r2SCAN + T-matrix and Boltzmann transport gives a Si atom occupying an In lattice site in w-indium mononitride (charge +1, no free-carrier scattering, 1e20 defects/cm³) (remark: this method missed its lab check on dopants that give free carriers; the defect's scattering is probably a little low) an avg. phonon-defect scattering rate (ΔIFC only, f = 0.5 THz) of 0.013 ns⁻¹, an avg. phonon-defect scattering rate (ΔIFC only, f = 1 THz) of 0.20 ns⁻¹, an avg. phonon-defect scattering rate (ΔIFC only, f = 1.5 THz) of 1.1 ns⁻¹, an avg. phonon-defect scattering rate (ΔIFC only, f = 2 THz) of 4.4 ns⁻¹, an avg. phonon-defect scattering rate (ΔIFC only, f = 3 THz) of 35 ns⁻¹ and an avg. phonon-defect scattering rate (ΔIFC only, f = 4 THz) of 55 ns⁻¹.